Computed values

compound & symmetry & case & method & result \\
\hline
MgV2O4 & I41/a & temperature: 600 & Boltzmann equation in the hybrid HSE06 & mean relative phonon linewidth at 600 K (BTE, HSE06) 2.05 %; relative coherence contribution to the lattice thermal conductivity at 600 K (BTE, HSE06) 5.28 % \\
magnesiochromite (Cr₂MgO₄) & - & temperature: 600 & Boltzmann equation in the hybrid HSE06 & mean relative phonon linewidth at 600 K (BTE, HSE06) 1.07 %; relative coherence contribution to the lattice thermal conductivity at 600 K (BTE, HSE06) 3.07 % \\
NaCl-type BaO & - & temperature: 600 & Boltzmann equation in the hybrid HSE06 & mean relative phonon linewidth at 600 K (BTE, HSE06) 28.20 % \\